First-principles data

PBEsol ΔSCF on r2SCAN+rVV10 geometries run on clean Mo(110) surface, surface Mo atom (bonded to 10 Mo, and to Cl of the adsorbate; level with the adsorbate-free surface's top heavy atom; one of 4 alike) beside reacted AlMeCl2 (split into CH3Al (on Mo) and 2 × Cl (on Mo)), coverage 0.89 per nm² (remark: its lab check passed, but had no case like this; other products may be lower) finished: BE(Mo 3d5/2) relative to the Fermi edge with single-line experimental calibration = 227.73 eV, XPS chemical shift of Mo 3d5/2 from the substrate component = -0.17 eV